Formula & Case & Functional & Remark & Electronic reaction energy [eV] & Reaction free energy with each gas at 1 bar (200 °C) [eV] & Reaction free energy with each gas at 1 bar (300 °C) [eV] & Reaction free energy with each gas at 1 bar (400 °C) [eV] \\
\hline
reaction 2 Ni(iPr-amd)2(g) + 5 Al(CH3)3(g) → Ni2Al3(s) + 2 Al(iPr-amd)(CH3)2(g) + 2 CH3CHCH2(g) + 2 CH3CCH(g) + 2 CH3CN(g) + 2 CH2NH(g) + 4 C2H2(g) + 23/2 H2(g) + CH4(g) & iPr-amd: N,N'-diisopropylacetamidinate & rev-vdW-DF2 & this method missed its lab check, putting depositions too far uphill & 15.17 & 0.06 & -2.50 & -5.07 \\